Within r2SCAN, a Zn atom (bonded to 4 O; 3.76 Å from the defect) at an O vacancy (charge 0; the missing O was bonded to 1 In and 3 Zn; nearest metals Zn at 1.7 Å, Zn at 1.9 Å, In at 2.0 Å, Zn at 2.5 Å and Ga at 3.5 Å) in amorphous InGaZnO4 (remark: such values missed their lab check; a learned potential made the glass; it may ionize in a larger cell) is found to have a ⁶⁷Zn quadrupole coupling constant (C_Q) of 16.9 MHz and an electric-field-gradient (EFG) asymmetry η of 0.79.